Computed values

TcF6 (Pnma)
functional: r2SCAN+rVV10
electron effective mass: 9.30 mₑ